Ni₅O₈ (R3̄m, #166) by r2SCAN+U → bulk modulus K 131 GPa
BiWO4 (P21/c) by r2SCAN+U → bulk modulus K 97 GPa
Ir4O (Pm-3m) by r2SCAN meta-GGA → bulk modulus K 279 GPa
TlGaAs2 (I-42d) by r2SCAN+rVV10 → bulk modulus K 60 GPa